Calculated properties

Ge6 Pa4 Re7 [Im-3m] by r2SCAN meta-GGA -> shear modulus 97 GPa, Young's modulus 252 GPa